First-principles data

B2 RhAl by DFT (LDA) → average DOS within approximately ±0.2 eV of the Fermi level 0.265 states/eV per atom, average Fermi velocity 5.742 10⁵ m/s, arithmetic mean of the Voigt and Reuss shear moduli 99.44 GPa, Young's modulus (Voigt–Reuss–Hill average) 259.6 GPa, elastic stiffness constant C11 323.4 GPa, elastic stiffness constant C12 171.7 GPa